First-principles data

crystal & space group & theory & bulk modulus K [GPa] \\
\hline
Y4Sb3S & Cmmm & r2SCAN+rVV10 & 71 \\
AgPt3Ba8 & R-3m, no. 166 & r2SCAN+rVV10 & 14 \\
ScMn2Ga5 & I4/mmm & r2SCAN meta-GGA & 88 \\
CsO2 & C2/m & r2SCAN meta-GGA & 20 \\